First-principles data

crystal, case, method, remark, energy relative to the polar Pca21 film [meV per formula unit]
tetragonal (P42/nmc) HfO2, "clamped to the polar phase's (001) plane at -2% biaxial strain, in its own lowest orientation", DFT (PBEsol), the same calculation in r2SCAN+rVV10 missed its lab check, 68.4
"gadolinium-doped ZrO2 in the polar Pca2_1 phase, Gd on 6.25% of cation sites with compensating V_O on 1.56% of O sites", "clamped to the polar phase's (001) plane at +2% biaxial strain, in its own lowest orientation, one quasi-random Zr30Gd2O63 cell", HSE06 on r²SCAN+rVV10 geometries, not checked against measurements, -14.7
antipolar Pbca phase of ZrO2 with Mg substituted on 3.12% of the cation sites and 1.56% of the O sites vacant for charge compensation, "clamped to the polar phase's (001) plane at -1% biaxial strain, in its own lowest orientation, one quasi-random Zr31MgO63 cell", DFT-LDA, not checked against measurements, -14.1
"P42/nmc-phase Hf0.5Zr0.5O2 whose cation sites are 6.25% Ga and whose O sites are 1.56% vacant, the vacancies compensating the dopant", "clamped to the polar phase's (111) plane at -1% biaxial strain, in its own lowest orientation, one quasi-random Hf15Zr15Ga2O63 cell", DFT (PBEsol), "the same calculation in r2SCAN+rVV10 missed its lab check; the tetragonal cell is distorted, and is tetragonal only on average", 2.8
"calcium-doped Hf0.5Zr0.5O2 in the polar Pca2_1 phase, Ca on 3.12% of cation sites with compensating V_O on 1.56% of O sites", "clamped to the polar phase's (001) plane at +2% biaxial strain, in its own lowest orientation, one quasi-random Zr16Hf15CaO63 cell", r²SCAN+rVV10, not checked against measurements, -15.2
polar orthorhombic Hf0.5Zr0.5O2 with Ti substituting for 6.25% of the cations, "clamped to the polar phase's (111) plane at +1% biaxial strain, in its own lowest orientation, one quasi-random Hf15Zr15Ti2O64 cell", r2SCAN meta-GGA, not checked against measurements, 0.0
monoclinic (P21/c) Hf0.5Zr0.5O2 with Gd on 6.25% of the cation sites and compensating vacancies on 1.56% of the O sites, "clamped to the polar phase's (001) plane at +1% biaxial strain, in its own lowest orientation, one quasi-random Hf15Zr15Gd2O63 cell", r2SCAN meta-GGA, not checked against measurements, -36.4
"O-deficient, Mg-doped monoclinic Hf0.5Zr0.5O2 (P21/c), 3.12% of cation sites holding Mg and 1.56% of O sites empty for charge neutrality", "clamped to the polar phase's (111) plane at +3% biaxial strain, in its own lowest orientation, one quasi-random Zr16Hf15MgO63 cell", DFT-LDA, not checked against measurements, -48.3
antipolar orthorhombic (Pbca) HfO2 with Mg on 3.12% of the cation sites and compensating vacancies on 1.56% of the O sites, "clamped to the polar phase's (111) plane at -2% biaxial strain, in its own lowest orientation, one quasi-random Hf31MgO63 cell", r²SCAN+rVV10, not checked against measurements, -23.4
"O-deficient, Y-doped monoclinic Hf0.5Zr0.5O2 (P21/c), 6.25% of cation sites holding Y and 1.56% of O sites empty for charge neutrality", "clamped to the polar phase's (001) plane at -2% biaxial strain, in its own lowest orientation, one quasi-random Hf15Zr15Y2O63 cell", DFT-LDA, not checked against measurements, -14.6
tetragonal (P42/nmc) ZrO2 with Ge on 6.25% of the cation sites, "clamped to the polar phase's (111) plane at 0% biaxial strain, in its own lowest orientation, one quasi-random Zr30Ge2O64 cell", HSE06 on r²SCAN+rVV10 geometries, the same calculation in r2SCAN+rVV10 missed its lab check, -10.9
monoclinic (P21/c) Hf0.5Zr0.5O2 with Ge on 6.25% of the cation sites, "clamped to the polar phase's (001) plane at -2% biaxial strain, in its own lowest orientation, one quasi-random Hf15Zr15Ge2O64 cell", DFT (PBEsol), not checked against measurements, -48.8